Computed values

compound; symmetry; case; method; remark; result
clean Cu(100) surface; -; "surface Cu atom (bonded to 8 Cu, and to O of the adsorbate; 0.1 Å above the adsorbate-free surface's top heavy atom) beside intact adsorbed HCOOH, coverage = 0.99/nm2"; PBEsol ΔSCF on r²SCAN+rVV10 geometries; -; "EB(Cu 2p3/2) (EF = 0, calibrated to one experimental line) 932.39 eV; Cu 2p3/2 binding energy shift relative to the substrate peak -0.42 eV"
vertically stacked bilayer of ZrSSe over HfSe2 (ZrSSe ordered Se-Zr-S from below) at the midway point between AbC AbC and AbC BcA stacking; -; stacking listed bottom to top, anions in uppercase, layers strained to a common in-plane lattice constant; optB86b-vdW; not checked against measurements; electrostatic potential step Δφ across the slab (vacuum above minus below) 1.1 mV
Hf(NH2)I3 adsorbed on Hf/N-terminated HfN(100); -; -; rev-vdW-DF2; -; "shortest Hf-N distance (adsorbate Hf, surface N) 2.13 Å; shortest bond from adsorbate Hf to surface Hf 3.14 Å; shortest I-Hf distance (adsorbate I, surface Hf) 2.98 Å; shortest N-Hf distance (adsorbate N, surface Hf) 2.27 Å; maximum Hf-I bond length within the adsorbate 2.91 Å; r(Hf–N) within the adsorbate 2.19 Å"
water attack on cluster-modeled AlN (AlCl2(H2O)-NHAl(OH)2(H2O)) with Al-N bond rupture in aqueous solution; -; hydrolysis in pure water, 3 additional explicit water molecules; r²SCAN-D4/SMD//B3LYP-D4; "this method missed its lab check; the metal has fewer neighbors than in many solids, so may react far more easily than its film; the metal may hold too few waters; ωB97M-V's barriers on metals are below measured ones; forms with a further bridge, which can be much lower, were left out"; "Gibbs free energy of activation ΔG‡ at 25 °C for the greatest climb from the reactants or any previously reached minimum 57.6 kJ/mol; log10 of the Eyring rate constant per bond (s⁻¹) in pure water at 25 °C 2.7"
amorphous phase of In-Ga-Zn-O with 2:3:1 cation stoichiometry; -; "Ga atom (neighbours O at 1.85, 1.86, 1.93 and 1.94 Å; H at 1.87 Å; nearest metal Zn at 2.86 Å; 1.87 Å from the defect) at interstitial H (charge -1; as H on metal; nearest metals Ga at 1.9 Å, In at 1.9 Å, Ga at 3.0 Å, Ga at 3.2 Å and Ga at 3.3 Å)"; HSE06 on r²SCAN geometries; "such values missed their lab check; a learned potential made the glass; usually not the lowest form at this charge"; "quadrupole interaction constant C_Q of the ⁷¹Ga nucleus -22.6 MHz; EFG asymmetry parameter η 0.65"
rhenium; P6_3/mmc; freestanding 2.23-nm-thick (0001)-oriented thin film, 10-layer slab at 300 K, current in the [11-20] direction; PBEsol + non-self-consistent spin-orbit coupling on rescaled r²SCAN geometries; not checked against measurements; "ballistic conductance per unit width for a Fermi level shift of -0.2 eV 33.9 G₀/nm; ballistic conductance per unit width for a Fermi level shift of -0.1 eV 32.2 G₀/nm; ballistic conductance per unit width for a Fermi level shift of +0.1 eV 26.4 G₀/nm; ballistic conductance per unit width for a Fermi level shift of +0.2 eV 25.5 G₀/nm"
amorphous phase of In-Ga-Zn-O with 4:1:1 cation stoichiometry; -; "O atom (bonded to 2 In and 1 Ga; 2.72 Å from the defect) at interstitial H (charge -1; as H on metal; nearest metals Zn at 1.6 Å, In at 2.4 Å, Ga at 2.9 Å, In at 3.0 Å and In at 3.0 Å)"; DFT (r2SCAN); "such values missed their lab check; a learned potential made the glass; usually not the lowest form at this charge"; "¹⁷O quadrupole coupling constant (C_Q) 3.24 MHz; EFG asymmetry parameter η 0.78"
N2H4 adsorbed on the (321) face of molybdenum already covered with 2.4 cyclopentadienyl ligands per square nanometer; -; in-plane cell area 1.67 nm²; optB88-vdW//rev-vdW-DF2; "the same calculation in rev-vdW-DF2 missed its lab check on clean surfaces; the layer has a lower arrangement that the search missed; the clean surface's cell may differ in width"; adsorption energy relative to that on the clean surface (positive = destabilized) 0.29 eV
aminated monoclinic HfO2(001), with 3.8 bridging NH2 and 3.8 bridging OH per nm²; -; "O atom (bonded to C, and to Hf of the surface; accepting an H bond from N) of intact adsorbed CO2, coverage 0.95 per nm²"; r²SCAN+rVV10; "the surface is metastable, as it has a lower form; at best metastable, as a reacted form is lower"; "internuclear distance of the oxygen-carbon bond 1.28 Å; O–Hf(surf) bond length 2.18 Å; r(H···A) as hydrogen-bond acceptor from N–H 2.27 Å; height above the topmost non-hydrogen atom of the adsorbate-free surface 0.8 Å"
α-AlF3 (01-12) surface with one additional AlF3 unit on it; -; ligand transfer F* + AlH(CH3)2 → H* + AlF(CH3)2, which hands H to the added Al atom (originally bonded to 5 F), surface area of 1.92 nm² per cell; HSE06-D3(BJ)//r²SCAN+rVV10; not checked against measurements; "energy of the deepest well located, relative to the separated reactants -2.96 eV; ΔE (most strongly bound state found → separated products) 2.74 eV"
reaction Al(Me-amd)I2* → Al(Me-amd)I* + I* on Al-terminated NiAl(100); -; Me-amd: N,N'-dimethylacetamidinate; r²SCAN+rVV10//rev-vdW-DF2; "the same calculation in rev-vdW-DF2 missed its lab check; close to its periodic image, so may depend on the cell's size; no saddle was found on the path"; peak energy of the proposed reaction pathway with respect to the gaseous reactant -3.65 eV
substitutional F on the O site in amorphous Ga-Zn-O (Ga:Zn = 1:2); -; -; HSE06 (relaxed in HSE06); "a learned potential made the glass; not checked against measurements"; "σ(ΔE_rxn) over sites for filling V_O from ½F2 (q = 0 → +1, EF = EC) 0.38 eV; σ(ΔE_rxn) over sites for filling V_O from ½F2 (q = +2 → +1, EF = EC) 0.43 eV"
gaseous Pt(CO)3; -; name: tricarbonylplatinum; G0W0@ωB97X-D3(BJ)//ωB97X-D3(BJ); not checked against measurements; "binding energy of occupied level 1, counted from the highest, with levels of like energy grouped 9.3 eV; binding energy of occupied level 2, counted from the highest, with levels of like energy grouped 9.7 eV; binding energy of occupied level 3, counted from the highest, with levels of like energy grouped 10.5 eV; binding energy of occupied level 4, counted from the highest, with levels of like energy grouped 16.2 eV; binding energy of occupied level 5, counted from the highest, with levels of like energy grouped 16.5 eV; binding energy of occupied level 6, counted from the highest, with levels of like energy grouped 17.2 eV"
amorphous Ga-Zn oxide (Ga:Zn = 5:1); -; "O atom (bonded to 2 Ga and 1 Zn; 3.92 Å from the defect) at interstitial H (charge +1; as a hydroxyl; nearest metals Ga at 2.3 Å, Ga at 2.5 Å, Zn at 2.6 Å, Ga at 2.6 Å and Zn at 3.1 Å)"; DFT (r2SCAN); "such values missed their lab check; a learned potential made the glass"; "¹⁷O quadrupole coupling constant (C_Q) 5.14 MHz; EFG asymmetry parameter η 0.35"
ferroelectric LiNbO3; R3c; Mn on Nb's site; hybrid DFT (HSE06); -; "closest manganese–oxygen distance, charge state -1 1.84 Å; off-centre displacement of the Mn atom at charge -1 0.05 Å; closest manganese–oxygen distance, charge state -2 1.87 Å; off-centre displacement of the Mn atom at charge -2 0.08 Å; closest manganese–oxygen distance, charge state -3 2.07 Å; off-centre displacement of the Mn atom at charge -3 0.05 Å"
diffusion of Mg in the plane of the coincidence interface of Cu(111) with Si-terminated 3C-SiC(111); -; 13:9 supercell match, relative rotation 13.9°, with the strain (-1.4% and -1.4%) applied to SiC; RPBE; "the same calculation in r2SCAN missed its lab check; an idealized interface"; "sum of migration energy along [-101] and any defect formation energy 1.44 eV; sum of migration energy along [1-21] and any defect formation energy 1.44 eV; activation energy difference relative to bulk diffusion, along the easiest direction -0.11 eV; effective boundary activation energy with segregation, Qgb + E_seg, minus the bulk activation energy (lowest-Q direction) -0.35 eV"
HfS2 (P-3m1) with N on 5.56% of the S sites (1.7×10²¹ cm⁻³); -; bulk layered crystal, periodic array of neutral dopants, at the undoped r2SCAN+rVV10 lattice, no spin-orbit coupling; TASK on r²SCAN+rVV10 geometries; the same calculation in HSE06 missed its lab check; "hole optical effective mass along c from the rigid bands of the pristine host at equal carrier density 0.657 m₀; rigid-band basal-plane (⊥ c) hole optical mass of the dopant-free host at the same carrier concentration 1.23 m₀"
Ge–O bond cleavage of the Ge(GeH3)(OH)2–OGeH3 cluster (native GeOx model) by HCl in water; -; with 3 extra water molecules treated explicitly, 1 mol L⁻¹ preassembled etchant, via an associative pathway; PBE0-D3(BJ)/SMD//B3LYP-D4; "this method missed its lab check; the change with temperature is unreliable"; lg(k/s⁻¹) per bond from Eyring theory at 80 °C and c(preassociated etchant) = 1 mol/L 8.3
the reaction CCHCHCCHC* → CHCCHCHC* + C* on Mo/Si-terminated tetragonal MoSi2(110); -; -; harmonic transition-state theory on r²SCAN+rVV10//rev-vdW-DF2; the same calculation in rev-vdW-DF2 missed its lab check on barriers; "log10 of the rate constant of the forward reaction in s⁻¹ at 200 °C -4.2; log10 of the rate constant of the forward reaction in s⁻¹ at 300 °C -1.1; log10 of the rate constant of the forward reaction in s⁻¹ at 400 °C 1.2; log10(k_rev/s⁻¹) at 300 °C, per site at unit coverages -1.5"
decomposition of SiH2Cl2* into SiH2Cl* and Cl* over Si-terminated C54 TiSi2(111) with CH3CH(CH3)O preadsorbed at 4.4 × 10¹⁴ cm⁻²; -; in-plane cell area 1.36 nm²; RPBE//rev-vdW-DF2; "the surface itself rearranges; the layer rearranges into a lower form than its reference; an adsorbed state may be short-lived; the layer has a lower arrangement that the search missed; counts from the reactant's rearranged layer; the top may be too high, as its layer is in a higher form than the reactant's; the search may have missed a lower arrangement of the layer; getting through the layer probably has a higher barrier; the reactant is unbound in this method, so this means little"; forward barrier Ea,fwd, referenced to the adsorbed reactant 2.32 eV
cubic boron monoarsenide; F-43m; substitutional Cr on the B site, spin-polarized, total moment 3 μB at charge state 0 and 4 μB at charge state -1; DD-r²SCAN; such values missed their lab check; "E_rel (q = 0, from the q = -1 geometry) 0.17 eV; SHR in charge state 0, from the geometry of charge state -1 11; 1D effective phonon energy ħΩ, charge 0, 0/-1 CCD 16 meV; E_rel (q = -1, from the q = 0 geometry) 0.16 eV; SHR in charge state -1, from the geometry of charge state 0 9.7; 1D effective phonon energy ħΩ, charge -1, 0/-1 CCD 16 meV"
gas-phase ligand exchange NiCp(NO) + AlH3 → NiH(NO) + AlH2Cp; -; -; ωB97X-D3(BJ); spin-contaminated; "ΔSr(T = 298 K, P = 1 bar) 52.7 J/(mol K); ΣZPE(products) − ΣZPE(reactants) -2.8 kJ/mol"
cubic rocksalt (B1) ZnS with 50% cadmium substitution on the cation sublattice; -; fully relaxed, single Zn24Cd24S48 SQS; r²SCAN+rVV10; not checked against measurements; lattice constant a 5.347 Å
CO adsorbed on bare TiC(100); -; coverage 0.82 per nm², intact; RPBE; -; shortest adsorbate C–surface C bond length 1.32 Å